strontium uranate (R-3m, no. 166), point defect N(O) (10-fold site), 1 in 16 / r²SCAN / theoretical HOMO-LUMO gap: 0.845 eV
Ga3In3As5Sb (Pmm2, no. 25), point defect P(Sb), 1 in 4 / optPBE-vdW / theoretical HOMO-LUMO gap: 0.017 eV
Sn2Ge11Si3 (Pm) / TM / theoretical HOMO-LUMO gap: 0.000 eV
Zn4RuHf5 (P4/mmm, no. 123), point defect Zr(Hf) (site 1 of 3), 1 in 20 / SG4 / theoretical HOMO-LUMO gap: 0.000 eV
Ca5As4P4 (C2/m, no. 12), point defect Sn(As), 1 in 8 / PBEsol / theoretical HOMO-LUMO gap: 0.000 eV
ZrS (I41md), Ti substituting for Zr, 1 in 18 / evGW0@r2SCAN (remark: doubtful) / theoretical HOMO-LUMO gap: 0.124 eV
La2OS2 (Ibam, no. 72), point defect N(O), 1 in 6 / HSE06 / theoretical HOMO-LUMO gap: 1.081 eV / net spin magnetisation per cell: 1 Bohr magnetons / highest spin magnetic moment among all atomic sites: 0.669 Bohr magnetons
Ag4SSe (P4mm, no. 99) / PBEsol / theoretical HOMO-LUMO gap: 0.148 eV
Zn4Cd2S3Te3 (P3m1, no. 156), point defect In(Cd) (next to 3 S and 1 Te), 1 in 8 / PBEsol+U (remark: doubtful: the moment doesn't fit the electron count, so bands are partly filled on this k-mesh) / theoretical HOMO-LUMO gap: 0.000 eV
Ba4Sn3O10 (I4/mmm), Bi substituting for Sn (site 1 of 2), 1 in 6 / HSE06 / theoretical HOMO-LUMO gap: 0.000 eV
Al3GaIn4P8 (Pm, no. 6), point defect Ge(Al) (site 3 of 3), 1 in 6 / LDA / theoretical HOMO-LUMO gap: 0.000 eV
pyrite-type GeN2, point defect Nb(Ge), 1 in 16 / HISS / theoretical HOMO-LUMO gap: 2.438 eV / net spin magnetisation per cell: 1 Bohr magnetons / highest spin magnetic moment among all atomic sites: 0.580 Bohr magnetons
ErNaRb2F6 (Fm-3m, no. 225) / HSE06 / theoretical HOMO-LUMO gap: 6.427 eV / highest spin magnetic moment among all atomic sites: 2.950 Bohr magnetons
IrSF, point defect Ni(Ir) in a sheet, 1 in 12 / HSE06 (remark: doubtful: differences from other cells or methods may come from unequal k-meshes, smearings or other settings) / theoretical HOMO-LUMO gap: 0.377 eV
TaSr3LiO6 (R-3c, no. 167), neutral point defect V(Li), 44-atom cell / DD-RSH-CAM / theoretical HOMO-LUMO gap: 0.000 eV / net spin magnetisation per cell: 1 Bohr magnetons / highest spin magnetic moment among all atomic sites: 0.186 Bohr magnetons
BiCuBa2O6 (I4/mmm, no. 139), neutral point defect V(O) (site 1 of 2), 40-atom cell / r²SCAN / theoretical HOMO-LUMO gap: 0.000 eV
GaInSTe (P-6m2, no. 187), point defect P(Te), 1 in 8 / rVV10 / theoretical HOMO-LUMO gap: 0.000 eV
V2MgO2F6 (C2, no. 5), neutral point defect O(i), 33-atom cell / PBE0 / theoretical HOMO-LUMO gap: 3.824 eV / net spin magnetisation per cell: 6 Bohr magnetons / highest spin magnetic moment among all atomic sites: 0.917 Bohr magnetons
rutile tin dioxide (P4_2/mnm, no. 136), point defect Li(Sn), 1 in 8 / r²SCAN / theoretical HOMO-LUMO gap: 0.000 eV
Ga5In2As2Sb5 (P1, no. 1), point defect Sn(Ga) (site 2 of 5), 1 in 10 / PBEsol+D3 / theoretical HOMO-LUMO gap: 0.000 eV
barium indate (P4/mmm, no. 123), point defect Ge(In), 25% Ge / PBEsol / theoretical HOMO-LUMO gap: 0.000 eV
Al2Ru (I4/mmm, no. 139), point defect Re(Al), 1 in 18 / mBEEF / theoretical HOMO-LUMO gap: 0.000 eV
Te2O3F2 (P-1, no. 2), point defect P(O) (site 3 of 3), 1 in 12 / r2SCAN+D4 / theoretical HOMO-LUMO gap: 1.243 eV
magnesium orthosilicate (P-3m1, no. 164), point defect Pd(Mg) (site 1 of 2), 1 in 8 / r2SCAN+SOC / theoretical HOMO-LUMO gap: 1.317 eV